First-principles data

1. orthorhombic LaNdIn2O2 (Imma, #74): hybrid DFT (HSE06) (remark: doubtful: it includes the strain energy of another functional's geometry) energy of mixing from LaInO and NdInO in the P4/nmm structure -81.96 meV/atom